Simulation summary

compound  space group  system  theory  result
ZnI2  P42/nmc  -  LDA  C$_{33}$ 19.61 GPa; C$_{44}$ 8.72 GPa; Poisson's ratio from the Hill-averaged bulk and shear moduli 0.283
Ge1 Si2  Imma  at 1.5 GPa  PBE0@PBE  computed electronic band gap 1.60 eV